Q: What does r²SCAN give for orthorhombic Ba4AgCuO6 [Cmcm]?
A: The percent a-axis strain at 1% volumetric strain is 0.19, the relative change in lattice constant b (%) for a volume expansion of 1% is 0.38 and the percentage lattice strain Δc/c at 1% volume dilatation is 0.44.

Task: estimate the r2SCAN+U result for AgFeV2O7 [P-1].
Answer: percent a-axis strain at 1% volumetric strain 0.24, relative change in lattice constant b (%) for a volume expansion of 1% 0.52 and percentage lattice strain Δc/c at 1% volume dilatation 0.34

Task: estimate the r²SCAN result for monoclinic ZnAu2F8 [P2_1/c].
Answer: percent a-axis strain at 1% volumetric strain 0.15, relative change in lattice constant b (%) for a volume expansion of 1% 0.54 and percentage lattice strain Δc/c at 1% volume dilatation 0.30

Q: What does r²SCAN give for SrNbO3 [Pnma]?
A: The percent a-axis strain at 1% volumetric strain is 0.36, the relative change in lattice constant b (%) for a volume expansion of 1% is 0.30 and the percentage lattice strain Δc/c at 1% volume dilatation is 0.34.

Task: estimate the r²SCAN result for CrB-type LaGa [Cmcm].
Answer: percent a-axis strain at 1% volumetric strain 0.33, relative change in lattice constant b (%) for a volume expansion of 1% 0.36 and percentage lattice strain Δc/c at 1% volume dilatation 0.31

Task: estimate the r²SCAN result for rhombohedral Sr3EuRhO6 [R-3c].
Answer: percent a-axis strain at 1% volumetric strain 0.38 and percentage lattice strain Δc/c at 1% volume dilatation 0.23

Q: What does r²SCAN give for Nb2CAs MAX phase?
A: The percent a-axis strain at 1% volumetric strain is 0.37 and the percentage lattice strain Δc/c at 1% volume dilatation is 0.27.

Q: What does r²SCAN give for trigonal Zn2SeS [P3m1]?
A: The percent a-axis strain at 1% volumetric strain is 0.35 and the percentage lattice strain Δc/c at 1% volume dilatation is 0.30.

Task: estimate the r²SCAN result for tetragonal Pr2Mn2O3Se2 [I4/mmm].
Answer: percent a-axis strain at 1% volumetric strain 0.18 and percentage lattice strain Δc/c at 1% volume dilatation 0.63

Q: What does r²SCAN give for monoclinic V3Te4 [C2/m] (remark: In frozen waves, with the same functional and other k-points, the mode nearest to the one at 46i cm⁻¹ lies at 24i, so that frequency is doubtful)?
A: The percent a-axis strain at 1% volumetric strain is 0.38, the relative change in lattice constant b (%) for a volume expansion of 1% is 0.29 and the percentage lattice strain Δc/c at 1% volume dilatation is 0.40.

Task: estimate the r²SCAN result for BaMnPF [P4/nmm].
Answer: percent a-axis strain at 1% volumetric strain 0.32 and percentage lattice strain Δc/c at 1% volume dilatation 0.35

Task: estimate the r²SCAN result for rhombohedral Pd3Tl2S2 [R-3m].
Answer: percent a-axis strain at 1% volumetric strain 0.33 and percentage lattice strain Δc/c at 1% volume dilatation 0.34

Q: What does r²SCAN give for orthorhombic BaAg [Pnma]?
A: The percent a-axis strain at 1% volumetric strain is 0.32, the relative change in lattice constant b (%) for a volume expansion of 1% is 0.21 and the percentage lattice strain Δc/c at 1% volume dilatation is 0.47.

Q: What does r2SCAN+U give for Ba2NiRuO6 [R-3m] (remark: In frozen waves, with the same functional and other k-points, the mode nearest to the one at 205 cm⁻¹ lies at 217, so that frequency is doubtful; In frozen waves, with the same functional and other k-points, the mode nearest to the one at 485 cm⁻¹ lies at 509, so that frequency is doubtful)?
A: The percent a-axis strain at 1% volumetric strain is 0.35 and the percentage lattice strain Δc/c at 1% volume dilatation is 0.30.

Q: What does r²SCAN give for hexagonal In2BP3O12 [P6_3/m]?
A: The percent a-axis strain at 1% volumetric strain is 0.38 and the percentage lattice strain Δc/c at 1% volume dilatation is 0.24.

Task: estimate the r²SCAN result for beta-FeB [Pnma] (remark: In frozen waves, with the same functional and other k-points, the mode nearest to the one at 517 cm⁻¹ lies at 538, so that frequency is doubtful).
Answer: percent a-axis strain at 1% volumetric strain 0.40, relative change in lattice constant b (%) for a volume expansion of 1% 0.25 and percentage lattice strain Δc/c at 1% volume dilatation 0.34

Q: What does r2SCAN+rVV10 give for Sb4Se3S3 [P21/m]?
A: The percent a-axis strain at 1% volumetric strain is 0.31, the relative change in lattice constant b (%) for a volume expansion of 1% is 0.07 and the percentage lattice strain Δc/c at 1% volume dilatation is 0.62.

Task: estimate the r²SCAN result for orthorhombic YNiGe3 [Cmmm].
Answer: percent a-axis strain at 1% volumetric strain 0.36, relative change in lattice constant b (%) for a volume expansion of 1% 0.23 and percentage lattice strain Δc/c at 1% volume dilatation 0.42

Task: estimate the r²SCAN result for monoclinic Cu2SiSe3 [Cc].
Answer: percent a-axis strain at 1% volumetric strain 0.34, relative change in lattice constant b (%) for a volume expansion of 1% 0.31 and percentage lattice strain Δc/c at 1% volume dilatation 0.34

Q: What does r2SCAN+U give for calcite-type FeBO3?
A: The percent a-axis strain at 1% volumetric strain is 0.23 and the percentage lattice strain Δc/c at 1% volume dilatation is 0.54.

Task: estimate the r²SCAN result for orthorhombic Rh3Te2 [Cmcm].
Answer: percent a-axis strain at 1% volumetric strain 0.43, relative change in lattice constant b (%) for a volume expansion of 1% 0.40 and percentage lattice strain Δc/c at 1% volume dilatation 0.16

Task: estimate the r²SCAN result for MgCo6P4 [P-6m2].
Answer: percent a-axis strain at 1% volumetric strain 0.33 and percentage lattice strain Δc/c at 1% volume dilatation 0.34

Task: estimate the r²SCAN result for orthorhombic AuSn [Pnma].
Answer: percent a-axis strain at 1% volumetric strain 0.10, relative change in lattice constant b (%) for a volume expansion of 1% 0.69 and percentage lattice strain Δc/c at 1% volume dilatation 0.21

Q: What does r²SCAN give for orthorhombic Ca3Ga5 [Cmcm]?
A: The percent a-axis strain at 1% volumetric strain is 0.30, the relative change in lattice constant b (%) for a volume expansion of 1% is 0.35 and the percentage lattice strain Δc/c at 1% volume dilatation is 0.35.